{"formula": "gas-phase reaction SiMe3(NHEt) → SiMe3 + NHEt", "xc": "a collision-limit estimate on r2SCAN-D4//PBE0-D3(BJ)", "remark": "not checked against measurements", "upper-bound log10 k(p→∞) at 200 °C, with k in s⁻¹": -24.0, "upper-bound log10 k(p→∞) at 300 °C, with k in s⁻¹": -16.4, "upper-bound log10 k(p→∞) at 400 °C, with k in s⁻¹": -11.2}
{"formula": "gas-phase reaction AsH2(SMe) → AsH2 + SMe", "xc": "a collision-limit estimate on r2SCAN-D4//PBE0-D3(BJ)", "remark": "not checked against measurements", "upper-bound log10 k(p→∞) at 200 °C, with k in s⁻¹": -7.6, "upper-bound log10 k(p→∞) at 300 °C, with k in s⁻¹": -3.2, "upper-bound log10 k(p→∞) at 400 °C, with k in s⁻¹": -0.1}
{"formula": "gas-phase reaction [ZnH2]2 → 2 ZnH2", "xc": "a collision-limit estimate on PBE0-D3(BJ)", "remark": "not checked against measurements", "upper-bound log10 k(p→∞) at 200 °C, with k in s⁻¹": 9.6, "upper-bound log10 k(p→∞) at 300 °C, with k in s⁻¹": 10.6, "upper-bound log10 k(p→∞) at 400 °C, with k in s⁻¹": 11.2}
{"formula": "gas-phase reaction AsH2(NMe2) → AsH2 + NMe2", "xc": "a collision-limit estimate on ωB97M-V//PBE0-D3(BJ)", "remark": "not checked against measurements", "upper-bound log10 k(p→∞) at 200 °C, with k in s⁻¹": -5.7, "upper-bound log10 k(p→∞) at 300 °C, with k in s⁻¹": -1.5, "upper-bound log10 k(p→∞) at 400 °C, with k in s⁻¹": 1.4}
{"formula": "gas-phase reaction GaH3(SMe2) → GaH3 + Me2S", "xc": "a collision-limit estimate on r2SCAN-D4//PBE0-D3(BJ)", "remark": "not checked against measurements", "upper-bound log10 k(p→∞) at 200 °C, with k in s⁻¹": 7.6, "upper-bound log10 k(p→∞) at 300 °C, with k in s⁻¹": 9.2, "upper-bound log10 k(p→∞) at 400 °C, with k in s⁻¹": 10.3}
{"formula": "gas-phase reaction GeCl2(OH2) → GeCl2 + H2O", "xc": "a collision-limit estimate on CCSD(T)//PBE0-D3(BJ)", "remark": "not checked against measurements", "upper-bound log10 k(p→∞) at 200 °C, with k in s⁻¹": 11.6, "upper-bound log10 k(p→∞) at 300 °C, with k in s⁻¹": 12.5, "upper-bound log10 k(p→∞) at 400 °C, with k in s⁻¹": 13.1}
{"formula": "the gas-phase reaction In(CH2tBu)Cl2 → InCl2 + CH2tBu", "xc": "a collision-limit estimate on r2SCAN-D4//PBE0-D3(BJ)", "remark": "not checked against measurements", "upper-bound log10 k(p→∞) at 200 °C, with k in s⁻¹": -5.5, "upper-bound log10 k(p→∞) at 300 °C, with k in s⁻¹": -1.0, "upper-bound log10 k(p→∞) at 400 °C, with k in s⁻¹": 2.2}
{"formula": "gas-phase reaction CaBr2 → CaBr + Br", "xc": "a collision-limit estimate on ωB97M(2)//PBE0-D3(BJ)", "remark": "not checked against measurements", "upper-bound log10 k(p→∞) at 200 °C, with k in s⁻¹": -29.6, "upper-bound log10 k(p→∞) at 300 °C, with k in s⁻¹": -21.5, "upper-bound log10 k(p→∞) at 400 °C, with k in s⁻¹": -15.9}
{"formula": "gas-phase reaction Hf(nPr)(NMe2)3 → Hf(NMe2)3 + nPr", "xc": "a collision-limit estimate on ωB97M-V//PBE0-D3(BJ)", "remark": "not checked against measurements", "upper-bound log10 k(p→∞) at 200 °C, with k in s⁻¹": -15.5, "upper-bound log10 k(p→∞) at 300 °C, with k in s⁻¹": -9.3, "upper-bound log10 k(p→∞) at 400 °C, with k in s⁻¹": -4.9}
{"formula": "gas-phase reaction Ir(C5Me5)(CO)2 → Ir(C5Me5)(CO) + CO", "xc": "a collision-limit estimate on ωB97M-V//PBE0-D3(BJ)", "remark": "not checked against measurements; a ground state's spin is unsure", "upper-bound log10 k(p→∞) at 200 °C, with k in s⁻¹": -10.2, "upper-bound log10 k(p→∞) at 300 °C, with k in s⁻¹": -5.1, "upper-bound log10 k(p→∞) at 400 °C, with k in s⁻¹": -1.5}
{"formula": "gas-phase reaction BiMe2Cl → BiMe2 + Cl", "xc": "a collision-limit estimate on PBE0-D3(BJ)", "remark": "not checked against measurements", "upper-bound log10 k(p→∞) at 200 °C, with k in s⁻¹": -19.9, "upper-bound log10 k(p→∞) at 300 °C, with k in s⁻¹": -13.6, "upper-bound log10 k(p→∞) at 400 °C, with k in s⁻¹": -9.2}
{"formula": "gas-phase reaction GeMe2(OMe)2 → GeMe(OMe)2 + Me", "xc": "a collision-limit estimate on CCSD(T)//PBE0-D3(BJ)", "remark": "not checked against measurements", "upper-bound log10 k(p→∞) at 200 °C, with k in s⁻¹": -19.1, "upper-bound log10 k(p→∞) at 300 °C, with k in s⁻¹": -12.4, "upper-bound log10 k(p→∞) at 400 °C, with k in s⁻¹": -7.8}